Formula & Symmetry & Case & Functional & Remark & Specific surface energy [J/m^2] \\
\hline
tetragonal ordered PbS$_{0.5}$Se$_{0.5}$(100) & P4/nmm & 4.3 Å slab & r2SCAN meta-GGA & doubtful: it includes the strain energy of another functional's geometry & 0.22 \\